Calculated properties

At the RPBE level, hexagonal HfRuP (remark: not checked against measurements; the lattice has imaginary phonons at 295 K in one or more functionals) shows an a-axis Drude plasma energy squared of 3.64 eV² and a squared Drude plasma frequency (ħω_p)² along c of 18.9 eV². At the transition-state theory with Eckart tunneling on r2SCAN-D4//ωB97X-D3(BJ) level, SnCl4 + CH3OH → Sn(CH3O)Cl3 + HCl (gas-phase protonolysis) (remark: the same calculation in ωB97M-V missed its lab check on rates) shows a log10 k at 100 °C (high-pressure limit, k in cm³ molecule⁻¹ s⁻¹) of -18.6, a log10 k at 200 °C (high-pressure limit, k in cm³ molecule⁻¹ s⁻¹) of -17.5, a log10 k at 300 °C (high-pressure limit, k in cm³ molecule⁻¹ s⁻¹) of -16.8 and a log10 k at 400 °C (high-pressure limit, k in cm³ molecule⁻¹ s⁻¹) of -16.3.